Computed values

Compound  Symmetry  System  Theory  Remark  E_form [eV]
CoPtNi6  P-6m2  H_i[0] defect, 24-atom host supercell, chemical potentials taken from the elemental phases  DFT-PBEsol  -  -0.11
ZrTi5N6  P4/mmm  v_N[0] defect (site 2 of 4), 48-atom host supercell, chemical potentials taken from the elemental phases  DFT-HSE06  doubtful: it includes the strain energy of another functional's geometry  2.89
Ti2Pt2Pd  P4/mbm  neutral Ti vacancy, 30-atom cell, from the pure elements  DFT-HSE06  doubtful: it includes the strain energy of another functional's geometry  3.42
CsNaPbF6  P312  neutral F vacancy, 27-atom cell, from the pure elements  DFT-HSE06  -  3.21
Ti6Ge2Si  P31m  Ti_Ge[0] defect, 54-atom host supercell, chemical potentials taken from the elemental phases  DFT-r2SCAN  -  3.30
Zr2NiS4  Cm  neutral Zr vacancy (7-fold site), 35-atom cell, from the pure elements  DFT-r2SCAN  -  5.92
K3WS4  I-43m  S_W[0] defect, 32-atom host supercell, chemical potentials taken from the elemental phases  optB88-vdW  doubtful: it includes the strain energy of another functional's geometry  2.52
ZrSnS3Se  C2/m  v_Zr[0] defect, 24-atom host supercell, chemical potentials taken from the elemental phases  MACE-MPA-0+D3(BJ) (machine-learned potential)  -  6.95
YNiZnSi2  I-4m2  v_Ni[0] defect, 25-atom host supercell, chemical potentials taken from the elemental phases  DFT-PBEsol  -  2.00
LiSr4Fe3O12  Im-3m  v_Sr[0] defect, 40-atom host supercell, chemical potentials taken from the elemental phases  DFT-HSE06  doubtful: it includes the strain energy of another functional's geometry  10.58
PdNi2Sn4  R-3m  Sn_i[0] defect, 28-atom host supercell, chemical potentials taken from the elemental phases  DFT-HSE06  doubtful: it includes the strain energy of another functional's geometry  1.13
ZrRhNiIn  F-43m  v_Zr[0] defect, 32-atom host supercell, chemical potentials taken from the elemental phases  DFT-r2SCAN  doubtful  3.38
Ca2HfZrSb4  P2/m  Hf_Ca[0] defect (site 1 of 2), 32-atom host supercell, chemical potentials taken from the elemental phases  DFT-PBEsol  -  1.41
La3CrAl3Ge2  P31m  Cr_Al[0] defect, 27-atom host supercell, chemical potentials taken from the elemental phases  DFT-HSE06  doubtful: it includes the strain energy of another functional's geometry  1.72
Ba2PoMnO6  Fm-3m  neutral Mn-on-Po antisite, 40-atom cell, from the pure elements  DFT-PBEsol  not the ground state  -0.72
La8Ge5Sb  I-4  Sb_Ge[0] defect (site 2 of 2), 28-atom host supercell, chemical potentials taken from the elemental phases  DFT (LDA)  doubtful: it includes the strain energy of another functional's geometry  -0.98
Y2Sc4AlN7  R-3m  Y_Sc[0] defect (site 1 of 2), 42-atom host supercell, chemical potentials taken from the elemental phases  PET-OMAD-S (machine-learned potential)  -  0.83
Rb2CaZn2S4  C2/m  v_S[0] defect (3-fold site), 36-atom host supercell, chemical potentials taken from the elemental phases  DFT-HSE06  doubtful: it includes the strain energy of another functional's geometry  3.50
AuCu2SiS4  I-42m  v_Si[0] defect, 32-atom host supercell, chemical potentials taken from the elemental phases  PET-OMat-S (machine-learned potential)  -  3.71
InGaB2N4  I-42m  v_B[0] defect, 32-atom host supercell, chemical potentials taken from the elemental phases  PET-OMat-S (machine-learned potential)  -  5.59
W3Cr2N5  P-6m2  v_Cr[0] defect, 40-atom host supercell, chemical potentials taken from the elemental phases  DFT-HSE06  doubtful: it includes the strain energy of another functional's geometry  -8.14
Nb10Ge7  P-31m  v_Ge[0] defect (6-fold site), Ge-rich limit, 34-atom supercell  r2SCAN+SOC  -  1.44
Cu2HgSnSe2Te2  Fmm2  v_Cu[0] defect, 32-atom host supercell, chemical potentials taken from the elemental phases  DFT-PBEsol  -  0.31
MgZn3O4  I4/mmm  v_Mg[0] defect, 40-atom host supercell, chemical potentials taken from the elemental phases  DFT-HSE06  doubtful: it includes the strain energy of another functional's geometry  8.93